Calculated properties

crystal, symmetry, case, theory, remark, specific surface energy [J/m^2]
CuCd2GaS4 (copper cadmium gallium sulfide), "I-42m, No. 121", (101) surface, r2SCAN, -, 0.52
Y2Pd5Zn5 intermetallic, "Pmmm, No. 47", (111) surface, r2SCAN, -, 1.39
CsZnInSe3 (cesium zinc indium selenide), "Cmcm, No. 63", (110) surface, r2SCAN+rVV10, -, 0.38
TiPd2Cu intermetallic, "I4/mmm, No. 139", (111) surface, r2SCAN, -, 2.09
SrCu2Ge2 (strontium copper germanide), "I4/mmm, No. 139", (104) surface, r2SCAN, -, 0.95
SrCu2As2 (strontium copper arsenide), "I4/mmm, No. 139", (105) surface, r2SCAN+rVV10, -, 0.74
L12 NiPt3, -, (221) surface, r2SCAN, -, 1.92
Ge2O6V, "C2/c, No. 15", (110) surface, r2SCAN, -, 0.61
LaSbO4, P21/c, (001) surface, r2SCAN+rVV10, -, 0.87
F48In8P7Rh, "P1, No. 1", (01-1) surface, r2SCAN, perhaps lowered by a distortion, 0.15
ZrCuZn5 intermetallic, "P4/mmm, No. 123", (100) surface, r2SCAN, -, 1.45
Ta2MoBe2 intermetallic, "P4/mbm, No. 127", (110) surface, r2SCAN, -, 3.15
ScSnO (scandium tin oxide), "P4/nmm, No. 129", (103) surface, r2SCAN, -, 0.86
Ba3Rh4Sn4 intermetallic, "I-43m, No. 217", (211) surface, r2SCAN, -, 0.86
Nb6PdPt, Pm-3, (312) surface, r2SCAN, -, 2.55
γ-Ni31Si12, -, "(01-12) surface, without spin polarization", PBEsol, -, 2.36